DFT results

When the F–Al complex (F_O–Al_Ti) in rutile TiO2 (space group No. 136) (charge -1, spin 1/2, about C1 symmetry, nucleus: Ti with 6 O at 1.88 to 2.06 Å, 2.89 Å from the atom with the most spin) is calculated with r2SCAN on HSE06 geometries, the atomic spin population (Voronoi partitioning) is 0.105 electrons.